Computed values

Mo2CoB4 (Immm) was studied in r2SCAN meta-GGA, where its maximum on-site magnetic moment equals 1.76 Bohr magnetons, its net magnetization equals 0.00 T, its absolute value of the spin polarization at E$_F$ equals 0.0 % and its FM stabilisation energy against the most favourable competing order equals -159 meV per magnetic atom.
Within r2SCAN+rVV10, the magnesium manganese arsenide Mg$_2$MnAs$_2$ (P$\bar{3}$m1) is found to have a maximum on-site magnetic moment of 4.48 Bohr magnetons, a net magnetization of 0.00 T and a FM stabilisation energy against the most favourable competing order of -15 meV per magnetic atom.
AlB2-type uranium diboride was studied in r2SCAN meta-GGA (remark: the magnetic order is undecided), where its maximum on-site magnetic moment equals 1.02 Bohr magnetons, its net magnetization equals 0.42 T, its absolute value of the spin polarization at E$_F$ equals 20 % and its FM stabilisation energy against the most favourable competing order equals 2 meV per magnetic atom.
Within r2SCAN meta-GGA, Ni$_6$SiTe$_2$ (I4mm) (remark: the magnetic order is undecided) is found to have a maximum on-site magnetic moment of 0.09 Bohr magnetons, a net magnetization of 0.02 T, an absolute value of the spin polarization at E$_F$ of 1 % and a FM stabilisation energy against the most favourable competing order of 1 meV per magnetic atom.
lithium hexafluoromolybdate(IV) (Li$_2$MoF$_6$) (P2$_1$/c) was studied in r2SCAN+U (remark: the magnetic order is undecided), where its maximum on-site magnetic moment equals 1.10 Bohr magnetons, its net magnetization equals 0.23 T and its FM stabilisation energy against the most favourable competing order equals -0.1 meV per magnetic atom.
Within r2SCAN+rVV10, CaCu5-type YNi$_5$ is found to have a maximum on-site magnetic moment of 0.51 Bohr magnetons, a net magnetization of 0.28 T, an absolute value of the spin polarization at E$_F$ of 51 % and a FM stabilisation energy against the most favourable competing order of 27 meV per magnetic atom.
Within r2SCAN+rVV10, the potassium plutonium chloride K$_2$PuCl$_6$ (C2/m) (remark: the magnetic order is undecided) is found to have a maximum on-site magnetic moment of 3.85 Bohr magnetons, a net magnetization of 0.18 T and a FM stabilisation energy against the most favourable competing order of 0.0 meV per magnetic atom.
the lithium manganese boride LiMnB$_4$ (P6/mmm) was studied in DFT (PBE), where its maximum on-site magnetic moment equals 1.91 Bohr magnetons, its net magnetization equals 0.00 T, its absolute value of the spin polarization at E$_F$ equals 0.0 % and its FM stabilisation energy against the most favourable competing order equals -3 meV per magnetic atom.
Mn$_5$(HPO$_4$)$_2$(PO$_4$)$_2$·4H$_2$O (C2/c) was studied in r2SCAN+U (remark: the magnetic order is undecided), where its maximum on-site magnetic moment equals 4.27 Bohr magnetons, its net magnetization equals 0.15 T and its FM stabilisation energy against the most favourable competing order equals -4 meV per magnetic atom.
Within r2SCAN meta-GGA, the Ba-Ga compound BaGa (Pm$\bar{3}$m) is found to have a maximum on-site magnetic moment of 0.56 Bohr magnetons, a net magnetization of 0.00 T, an absolute value of the spin polarization at E$_F$ of 0.0 % and a FM stabilisation energy against the most favourable competing order of -39 meV per magnetic atom.
RbUCl6 (R-3) was studied in r2SCAN+rVV10 (remark: the magnetic order is undecided), where its maximum on-site magnetic moment equals 1.09 Bohr magnetons, its net magnetization equals 0.05 T and its FM stabilisation energy against the most favourable competing order equals 0.0 meV per magnetic atom.
Within r2SCAN meta-GGA, the yttrium niobium germanide YNbGe (P4/nmm) is found to have a maximum on-site magnetic moment of 0.23 Bohr magnetons, a net magnetization of 0.13 T, an absolute value of the spin polarization at E$_F$ of 42 % and a FM stabilisation energy against the most favourable competing order of 7 meV per magnetic atom.
Y3RhP (Cmcm) was studied in r2SCAN meta-GGA, where its maximum on-site magnetic moment equals 0.08 Bohr magnetons, its net magnetization equals 0.07 T, its absolute value of the spin polarization at E$_F$ equals 19 % and its FM stabilisation energy against the most favourable competing order equals 9 meV per magnetic atom.
Within r2SCAN meta-GGA, the magnesium gold oxide MgAuO$_2$ (R$\bar{3}$m) (remark: the magnetic order is undecided) is found to have a maximum on-site magnetic moment of 0.12 Bohr magnetons, a net magnetization of 0.08 T, an absolute value of the spin polarization at E$_F$ of 35 % and a FM stabilisation energy against the most favourable competing order of 1 meV per magnetic atom.
Within r2SCAN meta-GGA, Cr$_2$Ti$_2$CN$_3$ (P4/mmm) is found to have a maximum on-site magnetic moment of 2.28 Bohr magnetons, a net magnetization of 0.02 T, an absolute value of the spin polarization at E$_F$ of 7 % and a FM stabilisation energy against the most favourable competing order of -28.7 meV per magnetic atom.
Cs2MgMnCl6 (Fm-3m) was studied in r2SCAN+rVV10, where its maximum on-site magnetic moment equals 4.45 Bohr magnetons, its net magnetization equals 0.00 T and its FM stabilisation energy against the most favourable competing order equals -4 meV per magnetic atom.